Simulation summary

GFN1-xTB (tight binding) gives a silver-for-titanium substitution in anti-CdI2-type dititanium oxide (1/18 substitution) a DOS within ~0.4 eV of EF of 2.551 states/eV per atom.
SCAN predicts that Nb4AlC2As [#187] has a DOS within ~0.4 eV of EF of 0.358 states/eV per atom.
r²SCAN+SOC gives a neutral missing tantalum atom (site 2 of 2) in Ta4WMo5 [#123] (simulation box of 40 atoms) a DOS within ~0.4 eV of EF of 0.646 states/eV per atom.
HSE predicts that a gadolinium-for-yttrium substitution in YTaN2 [#194] (1/8 substitution) has a DOS within ~0.4 eV of EF of 0.027 states/eV per atom, a DOS spin polarization near EF of 8.50 %, a net spin magnetisation per cell of 7.021 μ_B and a maximum site-projected spin moment of 6.941 μ_B.
GGA-PBEsol predicts that a neutral missing yttrium atom (7-fold site) in Y2MnS4 [#36] (simulation box of 28 atoms) (remark: not the ground state; doubtful: the moment doesn't fit the electron count, so bands are partly filled on this k-mesh) has a DOS within ~0.4 eV of EF of 0.301 states/eV per atom, a DOS spin polarization near EF of 57.16 %, a net spin magnetisation per cell of 16.66 μ_B and a maximum site-projected spin moment of 4.122 μ_B.
HSE gives 9R-BaRuO3 [R-3m] a DOS within ~0.4 eV of EF of 0.355 states/eV per atom.
GGA-PBEsol gives a neutral B interstitial in Nb2GaN [P63/mmc] (32-atom cell) a DOS within ~0.4 eV of EF of 0.474 states/eV per atom.
GGA-PBEsol gives Pd2PtAl [#123] a DOS within ~0.4 eV of EF of 0.716 states/eV per atom, an isotropic shear modulus μ (Hill approximation) of 73.48 GPa, a VRH Young's modulus of 197.6 GPa, an energy of mixing ΔE_mix (reference states: Pt3Al and Pd3Al, both in space group Pm-3m) of -3.503 meV atom⁻¹, a VRH Poisson's ratio of 0.344 and an aggregate compressional wave velocity VP of 4.958 km s⁻¹.
GGA-PBEsol predicts that a tin-for-zirconium substitution (next to 2 C and 4 N) in Hf3Zr3CN3 [#1] (1/9 substitution) has a DOS within ~0.4 eV of EF of 0.485 states/eV per atom.
GAM gives a neutral missing barium atom (site 1 of 3) in Ba3Mn2CoO9 [#160] (simulation box of 30 atoms) a DOS within ~0.4 eV of EF of 0.472 states/eV per atom, a DOS spin polarization near EF of -57.04 %, a net spin magnetisation per cell of 3.977 μ_B and a maximum site-projected spin moment of 2.874 μ_B.
r²SCAN gives neutral bismuth on the phosphorus site in Sc4PAsBi2 [#10] (simulation box of 32 atoms) a DOS within ~0.4 eV of EF of 0.257 states/eV per atom.
HSE gives Ti4Fe5Al [#123] a DOS within ~0.4 eV of EF of 0.214 states/eV per atom.
BEEF-vdW predicts that Ti6MoCo5 [#71] has a DOS within ~0.4 eV of EF of 0.880 states/eV per atom, a DOS spin polarization near EF of 20.62 % and a maximum site-projected spin moment of 0.786 μ_B.
HSE predicts that neutral zinc on the gallium site in Ir2ZnGa [#123] (simulation box of 32 atoms) has a DOS within ~0.4 eV of EF of 0.212 states/eV per atom.
r²SCAN gives In2Ga6As2Bi5Sb [Fmm2] a DOS within ~0.4 eV of EF of 0.094 states/eV per atom and an energy of mixing ΔE_mix (reference states: InGa3AsSb3 and InGa3AsBi3, both in space group Pmm2) of 2.338 meV atom⁻¹.
OFR2 gives Ta4NbCN4 [#156] a DOS within ~0.4 eV of EF of 0.318 states/eV per atom.